First-principles data

crystal & case & theory & remark & free-surface segregation energy from a substitutional site in bulk W (negative if bound) (solute at its most stable site on either fracture surface) [eV] \\
\hline
Cu segregant at the Σ3 (111)[1$\bar{1}$0] STGB in bcc W & one solute atom per 0.70 nm² & DFT (r2SCAN) & not checked against measurements & -1.99 \\